{"compound": "gaseous SiH(NiPr2)", "system": "name: (diisopropylamido)hydridosilicon", "method": "ωB97X-D3(BJ)", "stockholder (Hirshfeld) charge on Si [e]": 0.13, "q_Hirshfeld(terminal H on central Si) [e]": -0.11, "Hirshfeld charge on the diisopropylamido ligand [e]": -0.01}
{"compound": "gaseous SiH2I2⁻", "system": "doublet, anion of: diiodosilane", "method": "ωB97X-D3(BJ)", "stockholder (Hirshfeld) charge on Si [e]": 0.01, "Hirshfeld charge on each H atom [e]": -0.10, "Hirshfeld charge on each I atom [e]": -0.40, "Hirshfeld N_α − N_β for the Si atom": 0.52, "Hirshfeld spin on each H": 0.02, "Hirshfeld spin on each I": 0.21}
{"compound": "gaseous SiCl2Br2⁻", "system": "doublet, anion of: dibromodichlorosilane", "method": "ωB97X-D3(BJ)", "stockholder (Hirshfeld) charge on Si [e]": 0.14, "Hirshfeld charge on each Cl atom [e]": -0.22, "Hirshfeld charge on each Br atom [e]": -0.34, "Hirshfeld N_α − N_β for the Si atom": 0.45, "Hirshfeld spin on each Cl": 0.04, "Hirshfeld spin on each Br": 0.23}
{"compound": "gaseous SiH2(NMe3)", "system": "name: dihydrido(trimethylamine)silicon", "method": "ωB97X-D3(BJ)", "stockholder (Hirshfeld) charge on Si [e]": -0.09, "net Hirshfeld charge on each monatomic H ligand of the central Si [e]": -0.13, "Hirshfeld charge on the trimethylamine ligand [e]": 0.35}